Calculations on PdSnSb₂ (No. 65) with LDA yield a DOS near EF (about ±0.2 eV) of 0.548 states/eV per atom and an average Fermi velocity of 7.822 10⁵ m/s.
With LDA, we obtain for HgHfBr₆ (No. 148) (remark: doubtful: it includes the strain energy of another functional's geometry) a ΔEf of -1.32 eV atom⁻¹.
Calculations on InAlSb₂ (No. 115) (P = 3 GPa) with M06-SX yield a calculated VBM–CBM gap of 1.48 eV.
With GGA-PBEsol, we obtain for Mn₇S₃Te₄ (No. 44) (remark: not the ground state) a DOS near EF (about ±0.4 eV) of 0.645 states/eV per atom, a spin polarization P close to the Fermi level of -39.17 %, a Hill-averaged shear modulus GH of 11.67 GPa, a Young's modulus E in the Hill approximation of 31.22 GPa, a largest single-site spin moment (m_max) of 4.301 μ_B and a Hill-averaged Poisson ratio of 0.338.
Calculations on CaYSe₂ (No. 123) with MACE-MPA-0 (machine-learned potential) yield a bulk elastic modulus of 62 GPa.
Calculations on K₃LuBr₆ (No. 12) (in the unit cell of K₃LaBr₆) with r²SCAN (remark: without LO-TO splitting) yield a top zone-centre optical mode of 159 1/cm.
Calculations on TlPbBr₃ (No. 161) with LDA yield an electron band mass of 1.12 m0.
Calculations on Mg₂GeSiP₄ (No. 82) with r²SCAN (remark: doubtful) yield an electron band mass of 0.38 m0.